DFT results

r²SCAN molecular dynamics run on Si(100)-(2×1) with Cl-saturated dimers (1 Cl on each dimer Si), one impact of a neutral 15 eV Ar atom, incident along the normal, aimed at a point 0.1 Å from the highest atom, which is Cl, on a line that passes 0.10 Å from Cl 1.9 Å above the top and 0.67 Å from Si at the top, slab at 0 K, at the moment of the greatest force on the projectile (remark: one trajectory, not a mean) finished: force on the incident particle = 23.0 eV/Å, distance from the impinging particle to its closest chlorine neighbor = 1.77 Å, depth of the projectile relative to the highest host atom (positive below, negative above) = -3.46 Å, E_k(projectile) = 3.34 eV
r2SCAN meta-GGA run on cubic Ir [Fm-3m, #225], fully relaxed (110)[001] shear deformation (remark: past the first instability in r2SCAN) finished: strain perpendicular to the slip plane at a shear strain of 14% = 0.8 %, strain perpendicular to the slip plane at a shear strain of 17.5% = 1.3 %, strain perpendicular to the slip plane at a shear strain of 21% = 1.7 %, strain perpendicular to the slip plane at a shear strain of 24.5% = 1.9 %, strain perpendicular to the slip plane at a shear strain of 26.2% = 2.0 %, strain perpendicular to the slip plane at a shear strain of 28% = 1.8 %
RPBE//rev-vdW-DF2 run on the reaction CH3CH* → CH2CH* + H* on Si-terminated ZrSi2(021) (axes c < a < b) (remark: not checked against measurements) finished: energy of reaction with all species adsorbed separately = -0.23 eV
RPBE//rev-vdW-DF2 run on CH3C(CH)NH2* dissociation to CH3C(CH)NH* + H* on the NiAl(110) surface exposing both Al and Ni finished: activation energy from the adsorbed reactant = 0.42 eV